the aqueous cleavage of the Si-H bond of SiF3-H by NH2O⁻ (3 further explicit waters, etchant at 1 mol/L, associative path) was studied in PBE0-D3(BJ)/SMD//B3LYP-D4 (remark: this method missed its lab check; the change with temperature is unreliable), where its log10(k_Eyring/s⁻¹) per bond at 80 °C with 1 mol/L etchant equals 5.7. Within r2SCAN-D4/SMD//B3LYP-D4, the aqueous cleavage of the Ge-Ge bond of Ge(GeH3)3-GeH3 (a cluster model of germanium) by acid hydrolysis with H3O⁺ (direct mechanism with no adduct intermediate, 3 additional explicit waters, etchant concentration 1 mol/L) (remark: this method missed its lab check; the change with temperature is unreliable; ωB97M-V's barriers for Ge and SiGe are far above those from measured etch rates) is found to have a log10(k_Eyring/s⁻¹) per bond at 80 °C with 1 mol/L etchant of -15.8 and a log10(k_Eyring/s⁻¹) per bond at 160 °C with 1 mol/L etchant of -12.1. Within ωB97M-V/C-PCM//B3LYP-D4, Ga–O bond scission in GaCl2(H2O)-OGa(OH)2(H2O), a molecular model of Ga2O3, via acidic hydrolysis with H3O⁺ in water (3 extra explicit H2O, [etchant] = 1 M, hydrolysis pathway) (remark: this method missed its lab check; the change with temperature is unreliable; the metal has fewer neighbors than in many solids, so may react far more easily than its film; the metal may hold too few waters; ωB97M-V's barriers on metals are below measured ones; forms with a further bridge, which can be much lower, were left out) is found to have a log10(k_Eyring/s⁻¹) per bond at 80 °C with 1 mol/L etchant of 9.7 and a log10(k_Eyring/s⁻¹) per bond at 160 °C with 1 mol/L etchant of 9.7. HF + H3PO4 attack on the B-O bond of the borosilicate glass cluster B(OH)F-OSi(OH)3, aqueous phase (associative route in 1 M pre-associated etchant with 3 extra explicit solvent waters) was studied in LC-ωPBE-D3(BJ)/SMD//B3LYP-D4 (remark: this method missed its lab check; the change with temperature is unreliable; rough, as its top isn't a saddle), where its log10 of the Eyring rate constant per bond (s⁻¹) at 80 °C and 1 M preassociated etchant equals 5.1 and its log10 of the Eyring rate constant per bond (s⁻¹) at 160 °C and 1 M preassociated etchant equals 4.8. Within r2SCAN-D4/SMD//B3LYP-D4, the aqueous cleavage of the Si-B bond of SiH2(OH)-BH3⁻ (a cluster model of boron-doped silicon) by NH2O⁻ (3 further explicit waters, etchant at 1 mol/L, direct path with no adduct) (remark: this method missed its lab check; the change with temperature is unreliable; continuum solvation is poor at so high a charge) is found to have a log10(k_Eyring/s⁻¹) per bond at 80 °C with 1 mol/L etchant of -3.5. SiH3-SiH3 as a silicon cluster model, Si-Si bond oxidized by HO2⁻(aq) (with 1 more explicit water and 1 M etchant, oxidation over multiple steps) was studied in ωB97M-V/C-PCM//B3LYP-D4 (remark: this method missed its lab check; the change with temperature is unreliable; with so few waters the barrier may be far off), where its log10(k_Eyring/s⁻¹) per bond at 80 °C with 1 mol/L etchant equals 8.7. Within ωB97M-V/C-PCM//B3LYP-D4, the aqueous cleavage of the Si-O bond of Si(CH3)2(OH)-OSi(OH)3 (a cluster model of a low-k organosilicate) by HF with H3O⁺ (3 further explicit waters, etchant at 1 mol/L, its parts already together, direct path with no adduct) (remark: this method missed its lab check; the change with temperature is unreliable) is found to have a log10 of the Eyring rate constant per bond (s⁻¹) at 80 °C and 1 M preassociated etchant of -0.8. Within PBE0-D3(BJ)/SMD//B3LYP-D4, Ge–O bond cleavage in GeF3-OGe(OH)3 (a cluster model of GeO2) by H2O2 in aqueous solution with the reagent's O–O bond left intact (explicit solvation by 3 further H2O, 1 mol dm⁻³ etchant, by an associative mechanism) (remark: this method missed its lab check; the change with temperature is unreliable) is found to have a log10(k_Eyring/s⁻¹) per bond at 80 °C with 1 mol/L etchant of 6.8. Within PBE0-D3(BJ)/SMD//B3LYP-D4, the aqueous oxidation of the Ge-Ge bond of GeH3-GeH3 (a cluster model of germanium) by H2O2 (3 further explicit waters, etchant at 1 mol/L, one-step oxidation) (remark: this method missed its lab check; the change with temperature is unreliable; another saddle is lower in this method; ωB97M-V's barriers for Ge and SiGe are far above those from measured etch rates) is found to have a log10(k_Eyring/s⁻¹) per bond at 80 °C with 1 mol/L etchant of -12.5. Within LC-ωPBE-D3(BJ)/SMD//B3LYP-D4, Si-C scission of Si(OH)3-CH2F by F⁻ in water, modelling a low-k film before or after plasma exposure (explicit solvation by 3 further H2O, 1 mol dm⁻³ etchant, by an associative mechanism) (remark: this method missed its lab check; the change with temperature is unreliable) is found to have a log10(k_Eyring/s⁻¹) per bond at 80 °C with 1 mol/L etchant of -10.8. the aqueous cleavage of the Y-O bond of YCl2(H2O)-OY(OH)2(H2O) (a cluster model of Y2O3) by water (3 further explicit waters, in pure water, hydrolysis) was studied in ωB97M-V/C-PCM//B3LYP-D4 (remark: this method missed its lab check; the change with temperature is unreliable; the metal has fewer neighbors than in many solids, so may react far more easily than its film; the metal may hold too few waters; ωB97M-V's barriers on metals are below measured ones; forms with a further bridge, which can be much lower, were left out), where its decadic logarithm of the Eyring–Polanyi rate per bond in s⁻¹ at 80 °C in neat water equals 1.8 and its decadic logarithm of the Eyring–Polanyi rate per bond in s⁻¹ at 160 °C in neat water equals 3.6. Within ωB97M-V/C-PCM//B3LYP-D4, the aqueous cleavage of the Si-O bond of SiF3-OSiH3 (a cluster model of SiO2) by H3PO4 (2 further explicit waters, etchant at 1 mol/L, associative path) (remark: this method missed its lab check; the change with temperature is unreliable) is found to have a log10(k_Eyring/s⁻¹) per bond at 80 °C with 1 mol/L etchant of 2.2 and a log10(k_Eyring/s⁻¹) per bond at 160 °C with 1 mol/L etchant of 2.4. the aqueous cleavage of the Si-Si bond of SiF3-SiH2CH3 (a cluster model of carbon-doped silicon) by OH⁻ (3 further explicit waters, etchant at 1 mol/L, associative path) was studied in ωB97M-V/C-PCM//B3LYP-D4 (remark: this method missed its lab check; the change with temperature is unreliable), where its log10(k_Eyring/s⁻¹) per bond at 80 °C with 1 mol/L etchant equals -0.4. Within LC-ωPBE-D3(BJ)/SMD//B3LYP-D4, the silicon nitride wet-etch step in which aqueous HF with H3PO4 breaks the Si-N bond of the model cluster Si(NH2)F2-N(SiH3)2 (associative route in 1 M pre-associated etchant with 3 extra explicit solvent waters) (remark: this method missed its lab check; the change with temperature is unreliable; another of the molecules may react from a side branch more easily; rough, as its top isn't a saddle; ωB97M-V's Si-N barriers are far below those from measured etch rates) is found to have a log10 of the Eyring rate constant per bond (s⁻¹) at 80 °C and 1 M preassociated etchant of 8.0 and a log10 of the Eyring rate constant per bond (s⁻¹) at 160 °C and 1 M preassociated etchant of 7.1. the aqueous oxidation of the Si-Si bond of SiH(OSiH3)2-SiH3 (a cluster model of silicon's native oxide) by HO2⁻ (3 further explicit waters, etchant at 1 mol/L, multistep oxidation) was studied in ωB97M-V/C-PCM//B3LYP-D4 (remark: this method missed its lab check; the change with temperature is unreliable), where its log10(k_Eyring/s⁻¹) per bond at 80 °C with 1 mol/L etchant equals 7.3. Si(CH3)2(NH2)–NHSiH3 + H2O (aqueous Si–N cleavage, SiCN cluster model) (pure water, 3 explicit water molecules added, via the associative pathway) was studied in r2SCAN-D4/SMD//B3LYP-D4 (remark: this method missed its lab check; the change with temperature is unreliable; rough, as its top isn't a saddle; ωB97M-V's Si-N barriers are far below those from measured etch rates), where its decadic logarithm of the Eyring–Polanyi rate per bond in s⁻¹ at 80 °C in neat water equals 0.5 and its decadic logarithm of the Eyring–Polanyi rate per bond in s⁻¹ at 160 °C in neat water equals 1.1.